Calculated properties

DFT (r2SCAN) gives the (100) face of Al3Ga2InP6 (space group C2, monoclinic) (17.6 Å thick film) an EA of 4.31 eV.

DFT (LDA) predicts that the (110) face of AlLa2Si (space group P2_1/m, monoclinic) (10.0 Å thick film) has a DOS near EF (about ±0.2 eV) of 0.791 states/eV per atom.

DFT (r2SCAN) gives V2Ti2O7 (space group P-1) (remark: doubtful) an orientationally averaged effective hole mass (harmonic average) of 2.114 m₀.

HISS gives Ni2Fe4Pd (space group P-1, triclinic) a total magnetic moment per atom of 2.06 μB/atom.

PBEsol+DMFT gives Pd replacing Ga (PdGa) in hexagonal GaP (1 out of 18) a largest paramagnetic-state d-shell local moment at long times of 0.078 Bohr magnetons and a largest instantaneous d-shell moment m_inst of 0.725 Bohr magnetons.

hybrid DFT (HSE06) predicts that the (100) face of AlNaSe2 (space group I4/mcm, tetragonal) (7.5 Å thick film) has a computed energy band gap of 3.53 eV.

hybrid DFT (HSE06) predicts that Mg replacing Zn (MgZn) (site 1 of 2) in SnZn6Ag6 (space group C2/m, monoclinic) (1 out of 12) has a ΔE_sub of -0.09 eV.

DFT (r2SCAN) gives Hf2La2O5Se2 (space group I4/mmm, tetragonal) a volume per atom of 18.6 Å3/atom.